First-principles data

## O vacancy with 2 N in place of 2 O beside it near the interface of orthorhombic HfO2(100) on amorphous SiO2, 0.3 Å from interface 1, on the orthorhombic HfO2 side
r²SCAN results
remark: one site in one model; a metastable level in HSE06; the defect moves or rebonds away from this site; includes a wider rearrangement of the stack; the same calculation in HSE06 missed its lab check
transition level above valence band of orthorhombic HfO2 (+2/+1): 0.87 eV
transition level above valence band of orthorhombic HfO2 (+1/0): 0.97 eV
transition level above valence band of orthorhombic HfO2 (-1/-2): 3.90 eV